The Au(Ru) defect in B2 ruthenium monoaluminide [Pm-3m] was studied in PBEsol (remark: not checked against measurements), where its ΔE_f at a hydrostatic volume change ΔV/V_0 = -1.5% equals 66 meV, its ΔE_f at a hydrostatic volume change ΔV/V_0 = +1.5% equals -65 meV, its E_f(ε) − E_f(0) for biaxial strain ε = -2% in the (001) plane equals 104 meV, its E_f(ε) − E_f(0) for biaxial strain ε = +2% in the (001) plane equals -74 meV, its formation energy change ΔE_form (uniaxial stress ∥ [100], -1% strain) equals 17 meV and its formation energy change ΔE_form (uniaxial stress ∥ [100], +1% strain) equals -14 meV. The Os(Al) defect in wurtzite aluminium nitride (most stable geometry for each charge state) was studied in HSE06 (remark: not checked against measurements), where its change in defect formation energy at -1.5% volumetric strain under hydrostatic deformation, charge state +1, Fermi level at the VBM equals 72 meV, its change in defect formation energy at +1.5% volumetric strain under hydrostatic deformation, charge state +1, Fermi level at the VBM equals -69 meV, its strain-induced shift in formation energy under -2% in-plane biaxial strain on (001), q = +1, E_F = E_VBM equals 139 meV, its strain-induced shift in formation energy under +2% in-plane biaxial strain on (001), q = +1, E_F = E_VBM equals -104 meV, its E_form(ε = -1%) − E_form(ε = 0), uniaxial σ ∥ [100], q = +1, E_F = E_V, lowest-energy orientation equals 17 meV and its E_form(ε = +1%) − E_form(ε = 0), uniaxial σ ∥ [100], q = +1, E_F = E_V, lowest-energy orientation equals -19 meV. Within PBEsol, the Y(Ti) defect in C54 titanium disilicide (remark: not checked against measurements) is found to have a ΔE_f at a hydrostatic volume change ΔV/V_0 = -1.5% of 211 meV, a ΔE_f at a hydrostatic volume change ΔV/V_0 = +1.5% of -206 meV, an E_f(ε) − E_f(0) for biaxial strain ε = -2% in the (001) plane of 436 meV, an E_f(ε) − E_f(0) for biaxial strain ε = +2% in the (001) plane of -399 meV, a formation energy change ΔE_form (uniaxial stress ∥ [100], -1% strain) of 96 meV and a formation energy change ΔE_form (uniaxial stress ∥ [100], +1% strain) of -95 meV. Within HSE06, the V(Si) defect in zircon (ZrSiO4) (most stable geometry for each charge state) (remark: a doubtful state; the supercell may bias an open shell's anisotropy; not checked against measurements) is found to have a change in defect formation energy at -1.5% volumetric strain under hydrostatic deformation, charge state -1, Fermi level at the VBM of 85 meV, a change in defect formation energy at +1.5% volumetric strain under hydrostatic deformation, charge state -1, Fermi level at the VBM of -116 meV, a strain-induced shift in formation energy under -2% in-plane biaxial strain on (001), q = -1, E_F = E_VBM of 174 meV, a strain-induced shift in formation energy under +2% in-plane biaxial strain on (001), q = -1, E_F = E_VBM of -296 meV, an E_form(ε = -1%) − E_form(ε = 0), uniaxial σ ∥ [100], q = -1, E_F = E_V, lowest-energy orientation of 40 meV and an E_form(ε = +1%) − E_form(ε = 0), uniaxial σ ∥ [100], q = -1, E_F = E_V, lowest-energy orientation of -76 meV. Within PBEsol, the Ge(Co) defect in B20 cobalt monosilicide (remark: not checked against measurements) is found to have a ΔE_f at a hydrostatic volume change ΔV/V_0 = -1.5% of 193 meV, a ΔE_f at a hydrostatic volume change ΔV/V_0 = +1.5% of -188 meV, an E_f(ε) − E_f(0) for biaxial strain ε = -2% in the (001) plane of 298 meV, an E_f(ε) − E_f(0) for biaxial strain ε = +2% in the (001) plane of -313 meV, a formation energy change ΔE_form (uniaxial stress ∥ [100], -1% strain) of 54 meV and a formation energy change ΔE_form (uniaxial stress ∥ [100], +1% strain) of -57 meV. O(i)–Si(Al) in alpha-aluminum(III) oxide [R-3c] (most stable geometry for each charge state) was studied in HSE06 (remark: not checked against measurements), where its change in defect formation energy at -1.5% volumetric strain under hydrostatic deformation, charge state +1, Fermi level at the VBM equals 188 meV, its change in defect formation energy at +1.5% volumetric strain under hydrostatic deformation, charge state +1, Fermi level at the VBM equals -182 meV, its strain-induced shift in formation energy under -2% in-plane biaxial strain on (001), q = +1, E_F = E_VBM equals 569 meV, its strain-induced shift in formation energy under +2% in-plane biaxial strain on (001), q = +1, E_F = E_VBM equals -312 meV, its E_form(ε = -1%) − E_form(ε = 0), uniaxial σ ∥ [100], q = +1, E_F = E_V, lowest-energy orientation equals 33 meV and its E_form(ε = +1%) − E_form(ε = 0), uniaxial σ ∥ [100], q = +1, E_F = E_V, lowest-energy orientation equals -133 meV. Within HSE06, the Al(C) defect in carbon [Fd-3m] (most stable geometry for each charge state) is found to have a change in defect formation energy at -1.5% volumetric strain under hydrostatic deformation, charge state -1, Fermi level at the VBM of 450 meV, a change in defect formation energy at +1.5% volumetric strain under hydrostatic deformation, charge state -1, Fermi level at the VBM of -442 meV, a formation energy shift for q = -1 at E_F = E_V under -2% in-plane biaxial strain on (001), energetically preferred orientation of 904 meV, a formation energy shift for q = -1 at E_F = E_V under +2% in-plane biaxial strain on (001), energetically preferred orientation of -1296 meV, an E_form(ε = -1%) − E_form(ε = 0), uniaxial σ ∥ [110], q = -1, E_F = E_V, lowest-energy orientation of 206 meV and an E_form(ε = +1%) − E_form(ε = 0), uniaxial σ ∥ [110], q = -1, E_F = E_V, lowest-energy orientation of -322 meV. Within HSE06, interstitial C in diamond-cubic Ge [Fd-3m] (in its lowest form at each charge) is found to have a change in defect formation energy at -1.5% volumetric strain under hydrostatic deformation, charge state +1, Fermi level at the VBM of 98 meV, a change in defect formation energy at +1.5% volumetric strain under hydrostatic deformation, charge state +1, Fermi level at the VBM of -95 meV, a formation energy shift for q = +1 at E_F = E_V under -2% in-plane biaxial strain on (001), energetically preferred orientation of -18 meV, a formation energy shift for q = +1 at E_F = E_V under +2% in-plane biaxial strain on (001), energetically preferred orientation of -134 meV, an E_form(ε = -1%) − E_form(ε = 0), uniaxial σ ∥ [110], q = +1, E_F = E_V, lowest-energy orientation of -10 meV and an E_form(ε = +1%) − E_form(ε = 0), uniaxial σ ∥ [110], q = +1, E_F = E_V, lowest-energy orientation of -34 meV.